Within EAM (force field), the (110) surface of Ti4AgCu (P4/mmm) (6.2 Å film) is found to have a specific surface energy of 1.38 J m⁻². Within PBE, a Ga2S3(11-20) slab (R-3) (9.3 Å thick layer) (remark: doubtful: the cells may differ in a second way, such as a distortion that only some of them made, so their differences needn't come from the stated change) is found to have an ionization potential (IP) of 6.31 eV. Within PBEsol, aluminum at the lead position (Al_{Pb}) in PbSi2N4 (I-42d) (1 out of 4) is found to have a largest single-site spin moment (m_max) of 0.030 μB. Within PBE, neutral cobalt on the boron site (Co_{B}) (site 2 of 2) in CoFeB2 (Pmn2_1) (32-atom host supercell) is found to have a largest displacement of a host atom of 0.159 Å. an AlLaCaO4(100) slab (I4mm) (9.3 Å thick layer) was studied in PBEsol+D3(BJ), where its calculated minimum direct energy gap equals 2.771 eV. The (100) surface of matlockite (PbFCl) (P4/nmm) (10.2 Å film) was studied in HSE06@PBE, where its ionization potential (IP) equals 7.12 eV. A neutral arsenic vacancy (V_{As}) in a sheet of TiAsCl (36-atom host supercell) was studied in LDA (remark: doubtful), where its electron work function equals 4.53 eV. AlMn2VO6 (R3) was studied in PBE (remark: not the ground state), where its V/N equals 10.0 Å^3/atom. A 2D form of MnCdBrCl3 was studied in WC, where its electron effective mass equals 1.23 m_0. Within SevenNet-0 (machine-learned potential), a neutral Cu-on-B antisite (next to 1 Cu, 4 Ir and 2 Pd) in Ir2PdCuB2 (Cc, no. 9) (24-atom cell, from the pure elements) is found to have an E_f of 2.26 eV. a C11b WSi2(101) slab (6.0 Å thick layer) was studied in PBEsol, where its electron work function equals 5.06 eV. In experiments on WSi2 (I4/mmm), the work function is 4.62 eV. The (100) surface of La2Sb (I4/mmm) (4.6 Å film) was studied in PBEsol, where its DOS within ~0.2 eV of E_F equals 1.774 states/eV per atom.